Simulation summary

| compound | system | method | remark | ¹⁹F hyperfine A-tensor eigenvalue with the smallest absolute value [MHz] | intermediate-magnitude principal value of the ¹⁹F hyperfine tensor [MHz] | principal value of A(¹⁹F) with the largest magnitude [MHz] | core spin-polarization component of the ¹⁹F isotropic HFCC [MHz] |
|---|---|---|---|---|---|---|---|
| monoclinic hafnium oxide | niobium–fluorine defect pair (Nb_Hf–F_i), charge +1, spin 1/2, about C1 symmetry, nucleus: F with 2 O at 2.09 to 2.34 Å and 3 Hf at 2.23 to 2.42 Å, part of the defect, 2.09 Å from the atom with the most spin | hybrid DFT (HSE06) | in a test radical the isotropic part was over 25% off the all-electron value | 135 | 140 | 680 | -125 |
| hexagonal gallium nitride | tin–fluorine defect pair (Sn_Ga–F_i), charge +1, spin 1/2, about C1 symmetry, nucleus: F with 1 Ga at 1.90 Å, 1 N at 2.16 Å and 1 Sn at 2.23 Å, part of the defect, 2.16 Å from the atom with the most spin | hybrid DFT (HSE06) | in a test radical the isotropic part was over 25% off the all-electron value | 207 | 209 | 559 | -75.1 |